Calculated properties

r²SCAN run on TiVC2 (space group R-3m) finished: ρ = 5.39 g cm⁻³, atomization energy per atom = 6.91 eV/atom, DOS at EF = 0.40 per eV per atom
r2SCAN+rVV10 run on Y2MoO3(SeO3)3 (space group P-1), (110) surface finished: surface formation energy = 0.7 J m⁻²
r²SCAN run on TiVGaN (space group P-3m1) finished: formation enthalpy = -1.1 eV/atom
r²SCAN run on Zr5Pb3O (space group No. 193) finished: net spin moment = 0.0 μ_B/atom
r2SCAN+rVV10 run on BaAu2Sn2 (space group No. 129) finished: net spin moment = 0.0 μ_B/atom
r²SCAN run on LaMoO4 (space group C2/c) finished: atomic volume = 14 Å³/atom
r2SCAN+rVV10 run on Pd4Se (space group No. 114) finished: net spin moment = 0.0 μ_B/atom
r2SCAN+rVV10, at 300 K with vibrations run on RuTeSe (space group No. 198) finished: V(300 K) from r2SCAN with phonon contributions = 19.93 Å³/atom